Calculated properties

formula & symmetry & system & theory & remark & result \\
\hline
Si2GeP4 & P21/m & - & PET-OMAD-S (machine-learned potential) & - & Γ-point frequency of the computational cell's topmost phonon branch 513.2 cm-1 \\
Al5Cu & Cmmm, #65 & Au-on-Cu substitution, site fraction 1/6 & MACE-MPA-0 (machine-learned potential) & - & substitutional energy -0.40 eV \\
AsIn3P2 & Imm2, #44 & - & r2SCAN meta-GGA & - & cell volume per atom 26.6 Å3/atom \\
ordered Zr0.5Ti0.5N & R-3m, #166 & neutral vacant N site (next to 6 Ti), supercell size: 32 atoms, reference: pure elements & revTPSS & doubtful: it includes the strain energy of another functional's geometry & formation energy 2.70 eV \\